When Ba<sub>3</sub>Mg<sub>4</sub>Zn<sub>2</sub>Sb<sub>6</sub> in P31m (uniaxial strain ε = -2.4% along [11-20]) is calculated with HSE06 hybrid DFT, the calculated band gap is 0.96 eV.
When FeAu<sub>2</sub>In in Pmmm is calculated with GGA-PBEsol, the cell volume per atom is 16.5 Å3/atom.
We ran GGA-PBEsol on AlO in P41212 and found that its hole eff. mass (directional harmonic avg.) is 1.869 mₑ, its shear modulus (VRH average) is 37.59 GPa, its aggregate Young's modulus Y (VRH) is 100.1 GPa, its stiffness matrix element C11 is 112.8 GPa and its stiffness matrix element C12 is 85.38 GPa.
We ran BEEF-vdW on BaSiSb<sub>2</sub>O<sub>8</sub> in C2/m (at the lattice parameters of BaSiP<sub>2</sub>O<sub>8</sub>) and found that its calculated band gap is 1.61 eV.
When TaVP<sub>2</sub>O<sub>10</sub> in P4mm is calculated with PET-OMat-S (machine-learned potential), the cell volume per atom is 12.1 Å3/atom.
When In<sub>4</sub>AuSb<sub>5</sub> in R-3m is calculated with GGA-PBEsol (remark: doubtful), the density of states within about 0.2 eV of the Fermi energy is 0.527 states/eV per atom.
We ran GGA-PBEsol on Co<sub>2</sub>NiCu in P2<sub>1</sub>/m (uniaxial strain ε = +3% along [100]) and found that its lattice parameter a is 4.419 angstrom, its b is 2.429 angstrom, its c is 8.110 angstrom, its density ρ is 9.277 g/cc, its nearest-neighbor distance averaged over all atoms is 2.426 angstrom and its shortest Co nearest-neighbour distance is 2.423 angstrom.
We ran DFT-LDA on Ag<sub>2</sub>ZrCl<sub>6</sub> in R-3 and found that its stiffness matrix element C33 is 49.64 GPa, its stiffness matrix element C44 is 9.17 GPa, its VRH Poisson's ratio is 0.359, its speed of sound (longitudinal, polycrystalline) is 3.298 km/s, its isotropic aggregate V<sub>S</sub> is 1.546 km/s and its elastic-constant Debye temperature T<sub>D</sub> is 184.5 K.
We ran vdW-DF-C09 on Ga<sub>2</sub>Al<sub>4</sub>As<sub>3</sub>Sb<sub>3</sub> in P3m1 and found that its calculated band gap is 0.00 eV.
We ran GFN1-xTB (tight binding) on InGaAlP<sub>3</sub> in P3m1 and found that its shear modulus (VRH average) is 32.76 GPa, its aggregate Young's modulus Y (VRH) is 85.21 GPa, its stiffness matrix element C11 is 118.3 GPa, its stiffness matrix element C12 is 49.89 GPa, its stiffness matrix element C13 is 42.17 GPa and its stiffness matrix element C33 is 136.8 GPa.
When ZrMn<sub>6</sub>GaSi<sub>5</sub> in P-6m2 is calculated with HSE12s, the density of states within about 0.4 eV of the Fermi energy is 0.291 states/eV per atom, the spin polarization around the Fermi energy is -24.12 % and the largest local magnetic moment (spin contribution) is 4.141 Bohr magnetons.
When a freestanding sheet of As<sub>4</sub>S<sub>3</sub>Te<sub>3</sub> is calculated with DFT-LDA (remark: doubtful), the hole eff. mass (directional harmonic avg.) is 0.273 mₑ.
When Mo<sub>2</sub>TaNbAs<sub>6</sub> in Cm (external pressure of 12 GPa) is calculated with HISS, the calculated band gap is 0.00 eV.
When Zr<sub>4</sub>RuRh in P4/mmm is calculated with HSE06 hybrid DFT, the density of states within about 0.2 eV of the Fermi energy is 0.569 states/eV per atom.
When a freestanding sheet of Nb<sub>2</sub>S<sub>3</sub>Te is calculated with r2SCAN+rVV10 (remark: doubtful), the E<sub>vac</sub> − E<sub>F</sub> is 5.95 eV.
We ran r2SCAN meta-GGA on Ti4MoGeSi2 in Imm2 (+2.4% biaxial strain in the (001) plane) and found that its maximum distance from Si to its first-shell neighbors is 2.915 angstrom and its ε<sub>⊥</sub> (normal to the (001) plane) is -2.675 %.
When Y<sub>5</sub>HfN<sub>6</sub> in C2/m (external pressure of 15 GPa) is calculated with HSE12s, the cell volume per atom is 12.9 Å3/atom.
We ran SOGGA on Ta<sub>4</sub>C<sub>5</sub> in I4/m (at the lattice parameters of Ta<sub>4</sub>N<sub>5</sub>) and found that its density of states within about 0.2 eV of the Fermi energy is 0.369 states/eV per atom.
We ran EAM (force field) on FePd<sub>2</sub>Au in R-3m and found that its min. optical phonon freq. at Γ (imag. as negative) is 53.62 cm^-1.
We ran r2SCAN meta-GGA on InGa6As7 in R3m (on the lattice of InGa6P7) (remark: doubtful) and found that its average electron effective mass is 0.16 mₑ.
When Zr<sub>2</sub>Ti<sub>2</sub>Si<sub>3</sub> in C2/m is calculated with r2SCAN meta-GGA, the formation enthalpy is -0.63 eV/atom.
When monoclinic WO<sub>3</sub> in P2<sub>1</sub>/c (+3% shear, axes [010] and [001]) is calculated with MACE-MPA-0 (machine-learned potential) (remark: doubtful), the energy relative to the unstrained structure is 1.853 meV/atom and the τ is 1.529 GPa.
When LaOs<sub>2</sub>Ge<sub>2</sub> in I4/mmm is calculated with GGA-PBEsol, the stiffness matrix element C33 is 207.8 GPa, the stiffness matrix element C44 is 69.48 GPa, the VRH Poisson's ratio is 0.299, the speed of sound (longitudinal, polycrystalline) is 4.446 km/s, the isotropic aggregate V<sub>S</sub> is 2.382 km/s and the elastic-constant Debye temperature T<sub>D</sub> is 300.0 K.
When KNa<sub>2</sub>Cl<sub>3</sub> in P-3m1 is calculated with DFT-LDA, the stiffness matrix element C33 is 44.88 GPa, the stiffness matrix element C44 is 22.71 GPa, the VRH Poisson's ratio is 0.280, the speed of sound (longitudinal, polycrystalline) is 4.622 km/s, the isotropic aggregate V<sub>S</sub> is 2.555 km/s and the elastic-constant Debye temperature T<sub>D</sub> is 298.2 K.
When Ru<sub>2</sub>Ir<sub>9</sub>Co in P4/mmm is calculated with LAK, the density of states within about 0.4 eV of the Fermi energy is 0.869 states/eV per atom, the spin polarization around the Fermi energy is -4.33 % and the largest local magnetic moment (spin contribution) is 2.242 Bohr magnetons.
When C<sub>14</sub>H<sub>4</sub>S<sub>12</sub> in P-1 is calculated with r2SCAN+D3(BJ), the average electron effective mass is 2.52 mₑ.
We ran HSE06 hybrid DFT on PdPt<sub>5</sub> in C2/m (external pressure of 7.5 GPa) and found that its density of states within about 0.2 eV of the Fermi energy is 1.108 states/eV per atom.
We ran HSEsol on HfPtSe4 in C2/m and found that its calculated band gap is 0.46 eV.
When Al<sub>2</sub>B<sub>3</sub>N<sub>3</sub>P<sub>2</sub> in R3m is calculated with r2SCAN+rVV10, the lattice parameter a is 2.826 angstrom, the c is 44.21 angstrom, the density ρ is 3.102 g/cc and the nearest-neighbor distance averaged over all atoms is 1.751 angstrom.
We ran PET-OMat-S (machine-learned potential) on W<sub>2</sub>Mn<sub>4</sub>GeSi in P4/mmm (remark: without LO-TO splitting) and found that its top zone-centre optical mode is 340 cm^-1.
We ran r2SCAN meta-GGA on MoAu<sub>2</sub> in P6/mmm and found that its cell volume per atom is 16.8 Å3/atom.
When lanthanum chromate(V) in #88 (on the lattice of LaMoO4) is calculated with r2SCAN meta-GGA, the density of states within about 0.4 eV of the Fermi energy is 0.282 states/eV per atom, the spin polarization around the Fermi energy is 99.98 % and the largest local magnetic moment (spin contribution) is 0.990 Bohr magnetons.